crystal, symmetry, system, theory, volume [Å^3/atom]
InN4Sc2Y, P4mm, -, PBE, 12.8
C2CuInO6, R-3, at a pressure of 1.5 GPa, r2SCAN, 10.3